Formula, Space group, System, Functional, Result
VO₂(R), -, "(100) surface, 11.3 Å slab", PW91, density of states within about 0.2 eV of the Fermi energy 0.419 states/eV per atom; spin polarisation of the electronic states near the Fermi level 98.53 %; maximum spin magnetic moment on a single atom 1.267 Bohr magnetons
rocksalt NbC, Fm3̄m, -, DFT-LDA, density of states within about 0.2 eV of the Fermi energy 0.357 states/eV per atom; Fermi velocity averaged over the Fermi surface 8.241 10⁵ m/s
CoCu, R3̄m, "(112̄0) surface, 6.2 Å slab", DFT (PBEsol), density of states within about 0.2 eV of the Fermi energy 0.964 states/eV per atom; spin polarisation of the electronic states near the Fermi level -71.33 %; maximum spin magnetic moment on a single atom 1.811 Bohr magnetons
SnPbSi₃CGe₄, Cm, "(010) surface, 7.8 Å slab", DFT (PBE), density of states within about 0.2 eV of the Fermi energy 0.303 states/eV per atom